Within DFT (PBEsol), CsRb3Cl4 in Pm-3m is found to have a volume of 36.8 Å3/atom. An isolated sheet of tin hafnium oxide SnHfO$_3$ in R$\bar{3}$, rhombohedral (1L) was studied in DFT-LDA, where its electron affinity χ equals 2.19 eV. Cs$_2$NaLiH$_4$O$_4$ in Cm, monoclinic was studied in DFT (PBE) (remark: doubtful), where its direction-averaged hole mass m$_h$ (harmonic mean) equals 2.022 m0. Within DFT (PBE), a (001) film of MnP (about 9 Å thick, with Te for the outermost P) is found to have a workfunction of 4.27 eV. Within DFT (PBEsol), the tin silicide SnSi$_5$ in Imm2, orthorhombic is found to have a speed of sound (shear waves, polycrystal) of 4.000 km/s and a Debye temperature Θ$_D$ from the average sound velocity of 470.4 K. Within DFT (PBE), In substituting for Ge in SiGeN2O in P21 (1 in 6) is found to have a net spin magnetic moment per cell of 0.999 μB and a maximum atom-resolved spin moment of 0.175 μB. A neutral N monovacancy (site 2 of 3) in ordered Ga$_{0.25}$Sc$_{0.75}$N in Pmmm, orthorhombic (simulation box of 32 atoms) was studied in DFT (PBE), where its theoretical width of the largest electronic gap close to E$_F$ equals 0.301 eV and its theoretical highest occupied to lowest unoccupied eigenvalue gap equals 0.000 eV. Within DFT (PBE), B$_2$NP in P3m1, trigonal is found to have an E$_f$ of -0.25 eV atom⁻¹. Se-site P (next to 3 Mo) in ordered W$_{0.5}$Mo$_{0.5}$Se$_2$ in P$\bar{6}$m2, hexagonal (-1.6% biaxial strain in the (0001) plane, 1/16 doping) was studied in SevenNet-0+D3(BJ) (machine-learned potential), where its substitution energy equals 0.51 eV. Within PET-MAD-S 1.6 (machine-learned potential), a (11$\bar{2}$0)-oriented surface of MgLu intermetallic in P$\bar{6}$m2, hexagonal (film thickness 4.9 Å) is found to have an E$_{surf}$ of 1.00 J m⁻². Within DFT (r2SCAN), P-site Se (next to 4 In) in In$_3$Al$_3$P$_2$Sb$_4$ in P3m1, trigonal (1 in every 6 substituted) (remark: doubtful: it includes the strain energy of another functional's geometry) is found to have a substitution energy of 0.03 eV. Within DFT (PBEsol), Li$_4$Zn$_4$Sb$_3$P in P$\bar{4}$3m, cubic is found to have a density ρ of 4.891 g cm⁻³, a mean nearest-neighbour (NN) spacing of 2.574 angstrom, a cell length a of 6.151 angstrom, a mean nearest-neighbour (NN) distance of phosphorus for a coordination number of 8 of 2.536 angstrom and a mean nearest-neighbour (NN) distance of antimony for a coordination number of 8 of 2.709 angstrom.